[LDA (VWN)] Ta-Pt compound Ta7Pt (space group I4/mmm, #139): density of states within about 0.2 eV of the Fermi level = 0.698 states/eV per atom
[rMS-RPBEl] CaTi2Ir2 (space group I4/mmm), at 5 GPa: density of states within about 0.2 eV of the Fermi level = 0.772 states/eV per atom
[r2SCAN] SnZnAu2S3Te (space group Cm, #8): density of states within about 0.2 eV of the Fermi level = 0.102 states/eV per atom
[optB88-vdW] La3AlO (space group Pm-3m), +1.12% shear strain between [110] and [001]: density of states within about 0.2 eV of the Fermi level = 0.525 states/eV per atom, energy relative to the unstrained cell = 0.339 meV/atom, shear stress = 0.375 GPa
[r2SCAN+SOC] Cs2ZnF5 (space group P4/mmm) (remark: doubtful: the average over energy may be far from the value at the Fermi level itself, and can even change the other way): density of states within about 0.2 eV of the Fermi level = 0.868 states/eV per atom
[PBEsol] Lu-Pt-Al compound Lu2Pt2Al (space group Immm, #71), keeping the Lu2Ni2Al lattice: density of states within about 0.2 eV of the Fermi level = 0.612 states/eV per atom
[WC] Pd-Cu compound Pd3Cu (space group P63/mmc, #194): density of states within about 0.2 eV of the Fermi level = 1.114 states/eV per atom
[LDA] GeSi3C6 (space group Cm), at 10 GPa: density of states within about 0.2 eV of the Fermi level = 0.141 states/eV per atom
[PBEsol] Al5N2As2Sb (space group R3m) (remark: doubtful): density of states within about 0.2 eV of the Fermi level = 0.178 states/eV per atom
[PBEsol+SOC] NbHfSi2C4 (space group P3m1, #156), -1.5% (0001) biaxial strain: density of states within about 0.2 eV of the Fermi level = 0.381 states/eV per atom
[HSE06] Pd-Co compound PdCo8 (space group I4/mmm, #139), (001) in-plane biaxial strain of +3%, no out-of-plane cell relaxation (remark: doubtful: it relaxed to a cell whose proportions differ from the given one's by over 8%): density of states within about 0.2 eV of the Fermi level = 0.272 states/eV per atom, spin polarisation near the Fermi level = -29.45 %, largest spin moment on one atom = 2.251 μB, energy relative to the unstrained cell = 19.20 meV/atom, mean in-plane stress, positive in tension = 7.746 GPa
[revTPSS] Ir-Cu-Al compound Ir2CuAl (space group Fm-3m, #225): density of states within about 0.2 eV of the Fermi level = 0.942 states/eV per atom, mean Fermi velocity = 3.842 10⁵ m/s
[TPSS] NbRu3 (space group Pmm2), on the lattice of MoRu3: density of states within about 0.2 eV of the Fermi level = 1.096 states/eV per atom, mean Fermi velocity = 3.656 10⁵ m/s
[PBEsol] Ti-Ni compound TiNi4 (space group I4/m, #87): density of states within about 0.2 eV of the Fermi level = 1.286 states/eV per atom, shear modulus (Hill average) = 77.92 GPa, Young's modulus (Hill average) = 208.4 GPa, elastic constant C11 = 305.8 GPa, elastic constant C12 = 152.8 GPa, elastic constant C13 = 183.0 GPa
[HSE06] BaSi2 (space group P63mc): density of states within about 0.2 eV of the Fermi level = 0.126 states/eV per atom
[LDA] SnZrS2Te2 (space group P3m1, #156): density of states within about 0.2 eV of the Fermi level = 0.265 states/eV per atom